Calculated properties

one HCl molecule on a suspended h-BN monolayer with an H-passivated 13-atom hole (three rings sharing one B), one H on each of its 9 rim atoms, at the vdW adsorption minimum by r2SCAN+rVV10 → center-of-mass distance from the midplane of the sheet 0.25 Å, in-plane separation between the molecular center of mass (COM) and the center of the defect 0.07 Å, acute angle between the line from the molecule's Cl to its H and the sheet's normal 24 degrees, Bader charge of the molecule 0.02 e, d_min(Cl_mol–H_sheet) 2.93 Å, r_ClH of the molecule 1.280 Å